Computed values

crystal  case  functional  photon energy at which absorption reaches 1 per μm with spin-orbit coupling [eV]
chalcopyrite CdSiAs₂  gap: HSE06, wavelength: 589, thickness: 500  r²SCAN with spin-orbit coupling, by independent particles and with the shift to HSE06's gap, where absorption reaches 1 per μm  1.58